According to HSE, a neutral hydrogen interstitial defect in TeO3 in P6_322, hexagonal (supercell of 48 atoms, under oxygen-rich conditions) (remark: doubtful: it includes the strain energy of another functional's geometry) has a ΔEf of -0.9 eV.
According to GGA-PBEsol, the neutral zinc self-interstitial in HgZn5Te6 in P-4m2, tetragonal (24-atom supercell, elemental reference states) has a ΔEf of 1.3 eV.
At the r2SCAN+D3(BJ) level, the neutral antimony vacancy (6-fold site) in YPd6Sb4 in P-6m2, hexagonal (33-atom supercell, elemental reference states) (remark: doubtful: it includes the strain energy of another functional's geometry) shows a ΔEf of 1.6 eV.
According to SevenNet-l3i5 (machine-learned potential), neutral antisite copper on the nickel sublattice in NiCuAl3 in P3m1, trigonal (30-atom supercell, elemental reference states) has a ΔEf of 1.3 eV.
At the optPBE-vdW level, a neutral As vacancy (site 4 of 4) in Ga2AlAs2Sb in Pm (24-atom cell, from the pure elements) shows a ΔEf of 3.1 eV.
According to r²SCAN, the neutral vanadium vacancy (site 1 of 3) in KV5S8 in C2/m, monoclinic (28-atom supercell, elemental reference states) (remark: doubtful) has a ΔEf of 3.7 eV.
According to r²SCAN, the neutral silicon vacancy in A15 W3Si in Pm-3n, cubic (supercell of 32 atoms, under silicon-rich conditions) has a ΔEf of 2.9 eV.
At the HSE level, a neutral H interstitial in BaBr2 in P31m (27-atom cell, Br-rich) (remark: doubtful: it includes the strain energy of another functional's geometry) shows a ΔEf of 2.3 eV.